tetragonal La$_{3}$MnON$_{4}$ [I4/mcm] | GGA-PBE | largest atomic magnetic moment 1.11 μ_B | magnetization 0.00 T | absolute DOS spin polarization at E$_{F}$ 0.0 % | E(lowest non-FM order) − E(FM) -38 meV per magnetic atom